Computed values

Within r2SCAN+rVV10, a CoPt (101)/PbO (100) junction (remark: this method failed a lab check: work of separation) is found to have an ideal work of separation of 1.03 J m-2.

a CaSc$_2$O$_4$ (100)/monoclinic Ga$_2$O$_3$ (100) junction was studied in r2SCAN+rVV10, where its ideal work of separation equals 1.11 J m-2, its shortest nearest-neighbour distance across the interface equals 1.97 Å and its interface dipole equals -1.55 eV.